Computed values

[LDA+U] BaPtSn2Si (I4mm): computed energy band gap = 0.00 eV
[HISS] Pb7S5Se2 (R3m, No. 160): computed energy band gap = 1.62 eV
[r2SCAN meta-GGA] Ta3Nb4 (I4/mmm, No. 139), -2.4% (001) biaxial strain, out-of-plane dimension fixed: computed energy band gap = 0.00 eV
[rVV10] ordered SiTe1.5S0.5 (Cm, No. 8): computed energy band gap = 0.30 eV